Calculated properties

[r2SCAN] hexagonal NiMnAs in P6̄2m: noncollinear stabilization energy relative to the most stable collinear configuration = 0.0 meV per magnetic atom, energy gain of noncollinear order at fixed geometry = 0.0 meV per magnetic atom, energy lowering from the most stable planar or collinear to a non-coplanar spin structure = 0.0 meV per magnetic atom, energy gain of the lowest magnetic state found (collinear or noncollinear) over the trial's own order = 0.0 meV per magnetic atom, net magnetic moment per magnetic atom with unconstrained spin directions = 0.00 Bohr magnetons, magnetisation with non-collinear order allowed = 0.00 T
[r2SCAN+U] orthorhombic MnNi₂O₄ in Cmmm: noncollinear stabilization energy relative to the most stable collinear configuration = 0.0 meV per magnetic atom, energy gain of noncollinear order at fixed geometry = 0.0 meV per magnetic atom, energy lowering from the most stable planar or collinear to a non-coplanar spin structure = 0.0 meV per magnetic atom, energy gain of the lowest magnetic state found (collinear or noncollinear) over the trial's own order = 1.7 meV per magnetic atom, net magnetic moment per magnetic atom with unconstrained spin directions = 0.00 Bohr magnetons, magnetisation with non-collinear order allowed = 0.00 T